First-principles data

[GGA-PBEsol] In3GaTe4, sheet, +0.75% uniaxial strain along a shortest lattice vector (remark: doubtful): ionization potential (IP) = 5.45 eV